AlN, 2D form
functional: SCAN
me*: 0.53 mₑ